First-principles data

When CH₂OH(ads) on (CH₃)₃CN-precovered Mo(321) with a (CH₃)₃CN areal density of 3.0 × 10^14 cm⁻² (cell cross-section 1.67 nm^2) is calculated with rev-vdW-DF2 (remark: the layer has a lower arrangement that the search missed; the search may have missed a lower arrangement of the layer), the minimum adsorbate–surface C–Mo distance is 2.33 Å, the minimum adsorbate–surface O–Mo distance is 2.20 Å, the maximum C–H bond distance in the adsorbate is 1.11 Å, the d(C–O) in the adsorbate is 1.48 Å and the d(O–H) in the adsorbate is 1.00 Å.